Calculated properties

coldwellite (Pd3Ag2S), point defect Ag_Pd (q = 0), 24-atom supercell, elemental reference states by GGA-PBEsol -> defect formation enthalpy ΔHf 0.87 eV
Cs2NaNbOF5 [I4mm], point defect Vac_F (q = 0) (next to 1 Na and 1 Nb), 30-atom supercell, elemental reference states by r2SCAN+SOC (remark: doubtful: it includes the strain energy of another functional's geometry) -> defect formation enthalpy ΔHf 6.84 eV
WSTe [Cm], point defect Te_S (q = 0) (site 4 of 4), 24-atom supercell, elemental reference states by rev-vdW-DF2 (remark: doubtful: it includes the strain energy of another functional's geometry) -> defect formation enthalpy ΔHf 1.27 eV
Ca2Mg5Y [I4/mmm], point defect H_i (q = 0), 32-atom supercell, elemental reference states by HSE (remark: doubtful: it includes the strain energy of another functional's geometry) -> defect formation enthalpy ΔHf -0.51 eV